Cu2MgSnS4 (I-42m); DD-RSH-CAM with spin-orbit coupling; theoretical excess of the smallest direct bandgap over the fundamental bandgap at the DD-RSH-CAM level: 0.00 eV
(0001)-oriented trigonal TlBa6Lu2Ta3O18 surface (P-3, No. 147); r2SCAN meta-GGA; γ_surf: 1.26 J/m^2
tetragonal BaCuGeO (P4/nmm, No. 129); r²SCAN+rVV10; elastic shear modulus: 39 GPa; Young modulus: 102 GPa
monoclinic niobium oxyphosphate (P21/c, No. 14); HSE06 hybrid DFT; theoretical direct gap Eg^dir: 3.88 eV; theoretical Eg^SOC: 3.88 eV; ρ: 3.35 g/cm^3; energy above the convex hull of competing phases: -44 meV per atom
hexagonal CsNbTe2 (P63/mmc, No. 194); r2SCAN meta-GGA; magnetic moment per atom: 0.00 μB/atom
tetragonal ScCo2Si2 (I4/mmm, No. 139); r2SCAN meta-GGA; average volume per atom: 13.4 Å³ per atom
GeSe2 (P21/c), (100) surface; r²SCAN+D4; ionization potential (IP): 6.07 eV
monoclinic Mg5InSb4 (P2/m, No. 10), H in an interstitial position (H_i); r2SCAN meta-GGA; H-induced change in net cell magnetic moment (one atom added): 0.00 μ_B
orthorhombic K8Ba3PbIr4O16 (Fmm2, No. 42); r2SCAN meta-GGA; maximum on-site magnetic moment: 1.13 μ_B; μ_0M_s: 0.00 T; energetic preference for ferromagnetism over the lowest-lying alternative ordering: -5 meV per magnetic atom
cubic Ba26HfCO26 (Fm-3m, No. 225); r²SCAN0; ΔHf: -2.64 eV/atom
trigonal plutonium disulfide (P-3m1, No. 164); r²SCAN+rVV10; ρ: 6.40 g/cm^3; energy above the convex hull of competing phases: 170 meV per atom; cohesive energy: 4.95 eV/atom [measured: PuS2 (phase not stated): density = 7.97 g/cm³ (pycnometry)]
RbSc21Se30 (C2/m); r2SCAN meta-GGA; theoretical band gap Eg: 0.00 eV
PdRhTe2 (P-3m1); r²SCAN+rVV10; average volume per atom: 20.7 Å³ per atom
tetragonal Sr2YS3 (I4/mmm, No. 139); DFT (PBEsol); compression modulus: 67 GPa
monoclinic RbIn2Te4 (C2/m, No. 12); HSE06 hybrid DFT; theoretical direct gap Eg^dir: 1.49 eV
cubic La3Al2B3O12 (Ia-3d, No. 230); r2SCAN meta-GGA; average volume per atom: 10.3 Å³ per atom